Calculated properties

amorphous indium-gallium oxide (1:2 In:Ga), Ga atom (bonded to 4 O; 3.68 Å from the defect) at an O vacancy (charge +2; the missing O was bonded to 1 In and 2 Ga; nearest metals Ga at 1.7 Å, Ga at 2.0 Å, In at 2.5 Å, Ga at 3.0 Å and Ga at 3.0 Å)
functional: LAK on r²SCAN geometries
remark: such values missed their lab check; a learned potential made the glass
⁷¹Ga NMR quadrupolar coupling parameter C_Q: 16.4 MHz

a-Zr2Al2O7, reaction Zr-O + H2 → Zr-H + H-O of one molecule with one Zr-O bond, at one 2.17 Å bond picked as typical, with the attacked Zr bonded to 7 O, and the leaving O to 1 Al and 2 Zr at angles of 97° and 107° to the bond, before the molecule comes
functional: r²SCAN+rVV10
remark: a learned potential made the glass
QTAIM charge of the attacked Zr center: 2.66 e
partial charge (Bader) on the leaving O: -1.42 e

transition state of the gas-phase protolysis Al(N(CH3)2)3 + N2H4 → Al(N(CH3)2)2(NH2NH) + HN(CH3)2, singlet path
functional: ωB97X-D3(BJ)
d(H–N) of the forming bond: 1.35 Å
Mayer bond index for the forming H-N bond: 0.39

La_Ru substitutional defect in amorphous Ru50Zr50, mean over sites
functional: PBEsol on r²SCAN geometries
remark: not checked against measurements; a learned potential made the glass; some hops end in hardly any well; only 1 site gave a value; sites were chosen for an easy hop of the host's atom
ΔE‡ for the hop into a neighboring Ru vacancy: 0.34 eV

GaN (gallium(III) nitride), gallium-site lead (PbGa), charge -1, no free-carrier scattering, 1e20 defects/cm³, averaged over directions
functional: HSE06 (partly with r²SCAN force constants) + T-matrix and Boltzmann transport
remark: the same calculation in r2SCAN missed its lab check on dopants that give free carriers; the defect's scattering is probably a little low
loss of lattice thermal conductivity (LTC) at 300 K: 68 %
thermal resistivity increment ΔW (300 K): 8.9 m K/kW

monoclinic zirconium dioxide in P21/c, #14, zirconium-site lead (PbZr), charge -1, spin 1/2, about C1 symmetry, nucleus: O with 3 Zr at 2.13 to 2.21 Å and 1 Pb at 2.31 Å, 2.31 Å from the atom with the most spin
functional: HSE
remark: this charge is never the stable one
¹⁷O hyperfine coupling (A_xx + A_yy + A_zz)/3: -72.1 MHz
electron–nuclear dipolar coupling constant T for ¹⁷O (A∥ = A_iso + 2T): -16.7 MHz
¹⁷O NQCC: -1.26 MHz
η: 0.29
site spin magnetisation (Voronoi-cell integration): 0.107 electrons
s contribution to the site's PAW-sphere spin magnetisation: 0.009 electrons

oxygen interstitial near the heterointerface of an amorphous HfO2 film on amorphous In2O3, 5.0 Å into the amorphous In2O3 from interface 2, bonded to 2 In + 1 O at charge +2, bonded to 3 In at charge -2
functional: HSE
remark: one site in one model; one charge is only metastable; the glass itself may hold the carrier; includes a wider rearrangement of the stack; the defect moves or rebonds away from this site; not converged with the cell's size; this method missed its lab check; includes rebonding
mass-weighted displacement ΔQ between charge states 0 and -1: 13.7 amu^½ Å

m-hafnia, hafnium-site palladium (PdHf), charge +2, spin 1, about C1 symmetry
functional: HSE
total hafnium spin population: -0.05 electrons
total oxygen spin population: 1.99 electrons
total palladium spin population: 0.06 electrons

fluorite cerium dioxide, cerium-site cadmium (CdCe)
functional: HSE
remark: this charge state isn't settled
Cd–O nearest-neighbour bond length for charge +4: 1.98 Å
cadmium displacement from the lattice site in the +4 charge state: 0.99 Å
Cd–O nearest-neighbour bond length for charge +3: 2.23 Å
cadmium displacement from the lattice site in the +3 charge state: 0.48 Å
Cd–O nearest-neighbour bond length for charge +1: 2.20 Å
cadmium displacement from the lattice site in the +1 charge state: 0.48 Å

Te-substituted BAs (F-43m, As-site dopant fraction 6.25%, dopant concentration 2.3×10²¹ cm⁻³), periodic array of neutral dopants, at the undoped r2SCAN lattice, no spin-orbit coupling
functional: r²SCAN
remark: not checked against measurements
free-electron density normalized to the dopant density (n/N_dop): 1

T-phase (P42/nmc) Hf0.5Zr0.5O2 (101) film with 6 layers of metal ions and vacuum on both sides, indexed on a 3.6 × 3.6 × 5.2 Å cell, Hf and Zr in alternate planes, bare, doped with 1 Mg for Hf and 1 O vacancy per 45 Å² cell, dopants in the outermost cation layer
functional: one-shot HSE06 on r²SCAN+rVV10 orbitals and geometries
remark: the same calculation in r2SCAN+rVV10 missed its lab check; the doped film is only metastable; includes the doped film's leaving its phase with the dopants in the middle
magnesium segregation energy relative to the mid-slab position, negative values favorable: 0.046 eV per Mg

gaseous CoCl(CO)3, name: tricarbonylchlorocobalt
functional: binary-encounter-Bethe (BEB) theory on G0W0 levels//ωB97X-D3(BJ)
remark: not checked against measurements; a ground state's spin is unsure
total electron impact ionisation cross-section at 70 eV: 14.9 Å²
total electron impact ionisation cross-section at 100 eV: 15.4 Å²
total electron impact ionisation cross-section at 200 eV: 13.6 Å²
total electron impact ionisation cross-section at 500 eV: 8.73 Å²
total electron impact ionisation cross-section at 1000 eV: 5.51 Å²